Computed values

low-density non-crystalline InGaZnO4 (mass density 5.53 g/cm³), O atom (bonded to 2 In and 1 Zn; 3.47 Å from the defect) at an O vacancy (charge 0; the missing O was bonded to 3 In and 1 Ga; nearest metals In at 1.5 Å, Ga at 1.8 Å, In at 2.6 Å, In at 2.7 Å and Ga at 3.2 Å) by DFT-r2SCAN (remark: such values missed their lab check; a learned potential made the glass; includes a lasting rearrangement of the glass) -> nuclear quadrupole coupling constant C_Q of ¹⁷O 5.05 MHz, electric-field-gradient (EFG) asymmetry η 0.46